FePt [Pm-3m] / r2SCAN+rVV10 (remark: not the ground state) / N(E) within ~0.2 eV of EF: 1.106 states/eV per atom / mean carrier speed at the Fermi energy: 3.722 10⁵ m/s / degree of spin polarisation around EF: -72.20 % / largest atomic spin magnetic moment: 3.288 μB; vs measured: FePt (chemically ordered): ordered moment 2.8 μB (for Fe, neutron diffraction)
A15 trimolybdenum silicide [Pm-3n] / PBEsol / N(E) within ~0.2 eV of EF: 0.408 states/eV per atom
GeO8Ti3 [Cm] / PBE / ΔEf: -2.66 eV per atom
GeO8Si2Zr [P3] / PBE0@PBE / calculated minimum direct energy gap: 7.287 eV
MoW7 [C2/m] / PBE / atomic volume: 16.1 Å³ per atom
As4Mg2SiSn [I-4], biaxially strained by -3% in the (110) plane / PBEsol / atomic volume: 24.6 Å³ per atom
NaSbO3 [Pm-3m] / HSE03 / calculated E_gap: 0.87 eV; vs measured: NaSbO3 (ilmenite, R-3): band gap 3.6 eV
bismuth oxyselenide (Bi2O2Se) [I4/mmm], +4.5% [001] uniaxial strain / PBE+D3(BJ) (remark: without LO-TO splitting) / highest phonon wavenumber at q = 0 (without LO–TO splitting): 443 cm-1